Simulation summary

Within DFT-HSE06, a vacancy on O's site in monoclinic HfO2 [P21/c] (fourfold O site, charge +2) (remark: a lower structure may have been missed; this charge state may not be the stable one) is found to have a shortest vacancy–O distance of 2.21 Å, a distance of the 2nd closest O atom from the vacancy site of 2.28 Å, a shortest vacancy–Hf distance of 2.33 Å, a distance of the 2nd closest Hf atom from the vacancy site of 2.35 Å, a separation between the vacant lattice site and its 3rd nearest hafnium atom of 2.38 Å and a vacancy–Hf distance (4th nearest Hf atom) of 2.41 Å.
The In vacancy in bixbyite indium oxide [#206] (C2-symmetric In site, charge -3) was studied in DFT-r2SCAN (remark: a lower structure may have been missed; this charge state may not be the stable one), where its distance from the vacancy site to its 2 nearest O neighbors equals 2.26 Å, its distance from the vacancy site to the 3rd–4th closest O atoms equals 2.48 Å and its distance from the vacancy to the 5th to 6th nearest O atoms equals 2.56 Å.